Computed values

formula & symmetry & system & functional & remark & result \\
\hline
amorphous In-Ga mixed oxide with a molar In-to-Ga ratio of 3:1 & - & Ga atom (bonded to 4 O at 1.82 to 1.87 Å), defect-free, quenched sample 4 & r²SCAN with semicore states & such values missed their lab check; a learned potential made the glass & ⁷¹Ga quadrupole coupling C_Q (eQV_zz/h) 9.3 MHz \\
non-crystalline In–Ga–Zn oxide with [In]:[Ga]:[Zn] = 1:2:1 & - & In atom (neighbours O at 2.06, 2.12, 2.18, 2.31 and 2.63 Å; H at 1.76 Å; nearest metal Ga at 3.12 Å; 1.76 Å from the defect) at an O vacancy holding two H (charge +2; as one H on metal and a hydroxyl; the missing O was bonded to 2 In, 1 Ga and 1 Zn; nearest metals Zn at 2.0 Å, Ga at 2.1 Å, In at 2.5 Å, In at 2.9 Å and Ga at 3.2 Å) & HSE06 ΔSCF on r²SCAN geometries & not checked against measurements; a learned potential made the glass; without the cell's charged background, about 0.2 eV higher per unit of positive charge & In 3d binding energy relative to the average for indium in the defect-free film 0.06 eV \\
non-crystalline In–Ga–Zn oxide with [In]:[Ga]:[Zn] = 5:1:6 & - & O atom (neighbours In at 2.10 Å (which has 5 O), In at 2.10 Å (5 O), In at 2.19 Å (5 O), In at 2.60 Å (6 O)), defect-free, quenched sample 1, 1 eV broadening, energy scale calibrated to ZnO's measured peak & LAK with a full core hole on r²SCAN geometries & such values missed their lab check; a learned potential made the glass & O K-edge absorption threshold (taken at a cross-section of 0.25 Mb) 531.25 eV; O K-edge absorption centroid position in the 528–548 eV window 538.40 eV; O K-edge NEXAFS peak position (1st of 4) 532.8 eV; O K-edge XAS peak position (peak 2 of 4) 537.9 eV; O K-edge absorption peak energy (3rd of 4 peaks) 539.4 eV; X-ray absorption peak energy E$_p$ (O K edge, 4th of 4 peaks) 542.9 eV \\
amorphous Al2O3 with 7.2 OH per nm² & - & reaction AlMe3 → AlMe2* + Me* (AlMe3 = trimethylaluminium) at a full inhibitor layer of bis(dimethylamino)dimethylsilane (bound by SiMe2(NMe2)2 + H* → SiC4H12N* + C2H7N; 1.8 per nm²), less one molecule per cell,, 1.11 nm² cell & rev-vdW-DF2//r²SCAN+rVV10 & not checked against measurements; one patch of a glass that a learned potential made; the slab has a lower form & transition-state level, with the zero of energy at the separated reactants -1.21 eV; E$_{TS}$ − E$_{IS}$, with the adsorbed state as initial state (IS) 0.36 eV; transition-state destabilization by the inhibitor (positive if raised), inhibited minus uninhibited surface at their respective best sites -0.17 eV; reaction energy with the products still adsorbed, referenced to the separated reactants -1.69 eV \\
gaseous La(SiH3)Cl2 & - & name: dichloro(silyl)lanthanum & r²SCAN-D4//ωB97X-D3(BJ) & not checked against measurements & IE_v 8.24 eV; adiabatic ionization energy (AIE) 7.44 eV; electron affinity (vertical) 1.45 eV; adiabatic electron affinity 1.62 eV; anion vertical detachment energy 1.71 eV \\
substitutional fluorine impurity (F_O) in amorphous In-Ga-Zn-O of composition In:Ga:Zn = 2:1:3 & - & at an O site originally bonded to Zn at 1.94 Å, Zn at 1.97 Å, In at 2.12 Å, In at 2.27 Å & HSE06 (relaxed in HSE06) & a learned potential made the glass; not checked against measurements; one site in one model & energy of reaction of ½F$_2$ with the oxygen vacancy of charge 0 to give a filled site of charge +1 (Fermi level at the bottom of the conduction band, negative if energetically favourable) -4.13 eV; energy of reaction of ½F$_2$ with the oxygen vacancy of charge +2 to give a filled site of charge +1 (Fermi level at the bottom of the conduction band, negative if energetically favourable) -3.94 eV \\
gaseous CrO2Br & - & name: bromodioxochromium & PBE0-D3(BJ)//ωB97X-D3(BJ) & not checked against measurements & electron affinity (vertical) 3.17 eV; adiabatic electron affinity 3.57 eV; anion vertical detachment energy 3.91 eV \\
vacuum-separated HfO$_2$ ($\bar{1}$11) slab containing 5 cation layers and constructed from the monoclinic structure (space group P21/c) & - & with 1 × (O added as a peroxide) on each face per 44 Å² cell & r²SCAN+rVV10 & not checked against measurements; the k-mesh can miss a band edge & ionisation energy (mean of both faces) 7.26 eV; mean of the top- and bottom-surface EAs 3.19 eV; calculated band-gap energy (counting any surface states) 4.07 eV \\
gas-phase reaction VOI3 → VOI2 + I & - & - & r²SCAN-D4//PBE0-D3(BJ) & - & BDE_298 221.5 kJ/mol \\
Ni(acac)2 adsorbed on the Ni(111) surface & - & acac: acetylacetonate & optB88-vdW//rev-vdW-DF2 & the same calculation in rev-vdW-DF2 missed its lab check on binding energies & harmonic Gibbs free energy of adsorption at 10 Pa and 200 °C -0.60 eV; harmonic Gibbs free energy of adsorption at 10 Pa and 300 °C -0.25 eV; harmonic Gibbs free energy of adsorption at 10 Pa and 400 °C 0.09 eV \\
Ge1 Rh1 Ta1 & No. 62 & r2SCAN structure, axes b < a < c & r²SCAN + Boltzmann transport with a constant relaxation time & this method missed its lab check on Hall coefficients for a constant mean free path; the mean Hall coefficient's sign depends on the scattering that is assumed & ordinary Hall coefficient R$_0$ at 295 K in a weak field parallel to a (negative for electron-like carriers) -8.25 ×10⁻¹⁰ m³/C; ordinary Hall effect (OHE) coefficient in a weak b-axis magnetic field at 295 K (negative for electrons) -2.63 ×10⁻¹⁰ m³/C; ordinary weak-field Hall coefficient at 295 K with the field along the c axis (negative for electron-like carriers) -38.1 ×10⁻¹⁰ m³/C; ordinary ⟨R$_H$⟩ (295 K, B → 0, orientation average) -16.3 ×10⁻¹⁰ m³/C \\
CH$_3$CHOH(ads) → CH$_2$CHOH(ads) + H(ads) on the Ir(111) surface & - & - & rev-vdW-DF2 & this method missed its lab check & activation energy (E$_a$) relative to the adsorbed reactant state 0.57 eV \\